Computed values

With HSE06-D3(BJ)//r2SCAN+rVV10 with a ωB97M-V cluster correction, we obtain for the etch step (*O)2SiF2 + HF(g) + HF(g) → (*O)SiF3 + *OH + HF(g) (HF breaking the Si-O back bond, with a second HF as the proton's relay; once the site has reacted with 1 HF) on fluorine-covered α-cristobalite SiO₂(101) at 4.9 F atoms/nm² (simulation box with 1.63 nm² in-plane area) (remark: not checked against measurements; a better way to the gas may need less) an E_des of the gaseous product of 0.23 eV.